compound  symmetry  system  method  remark  substitution energy [eV]
rhombohedral NaScBi2O6  No. 146  Te atom occupying a Bi lattice site (Te_Bi) (site 1 of 2), 1 in every 8 substituted  HSE  doubtful: it includes the strain energy of another functional's geometry  -0.53
rhombohedral CsTlBr2  No. 166  S atom occupying a Br lattice site (S_Br), 1 in every 14 substituted  r²SCAN+rVV10  -  2.83
trigonal ordered Ge1.5Si3.5C  No. 156  Sb atom occupying a Ge lattice site (Sb_Ge) (next to 1 Ge and 3 Si), 1 in every 12 substituted  r²SCAN+SOC  doubtful: it includes the strain energy of another functional's geometry  1.22
B2 RuAl  No. 221  Nb atom occupying an Al lattice site (Nb_Al), 1 in every 16 substituted  optB88-vdW  doubtful: it includes the strain energy of another functional's geometry  -0.13